Calculated properties

* AgCu2HfTa3O11 (C2/c): r²SCAN+U net magnetic moment μ 0.00 μ_B/atom
* trigonal In1 S3 Si1 (P-31m, no. 162): r²SCAN+rVV10 net magnetic moment μ 0.00 μ_B/atom
* orthorhombic Ca1 O6 Pb1 Zr2 (Pmc21, no. 26): r²SCAN net magnetic moment μ 0.00 μ_B/atom
* hexagonal Cd1 Cu4 Sn1 (P63mc, no. 186): r²SCAN net magnetic moment μ 0.00 μ_B/atom